First-principles data

Calculations on wurtzite CuI, 180° domain wall, (11-20) wall plane (armchair inversion domain wall, biaxial strain of -3% normal to the polar axis) with r2SCAN+rVV10 yield a mean bond length of Cu (inside a domain) of 2.562 Å and a mean bond length of Cu (at the wall) of 2.590 Å.

With r2SCAN+rVV10, we obtain for wurtzite CuBr, 180° domain wall, (31-40) wall plane (IDB* inversion domain boundary, kinks every 3½ unit cells, wall step by motion of these kinks, biaxial strain of -3% normal to the c axis) a mean bond length of Cu (inside a domain) of 2.416 Å and a mean bond length of Cu (at the wall) of 2.461 Å.